| Compound | Space group | System | Method | Remark | Net magnetic moment [μB per atom] | experiment |
|---|---|---|---|---|---|---|
| CoSiO3 (cobalt metasilicate) | Pmma | - | rVV10 | doubtful: the cell isn't fully relaxed | 0.60 | - |
| FeAu | P4/nmm | - | PBEsol+SOC | - | 1.33 | - |
| full-Heusler GaCo2Fe | - | +0.8% biaxial strain in the (001) plane | HSE03 | - | 1.53 | unstrained GaCo2Fe (Fm-3m): saturation moment per atom 1.29 μB |
| Sn3Fe2Mn | Cmmm | - | mBEEF | - | 1.19 | - |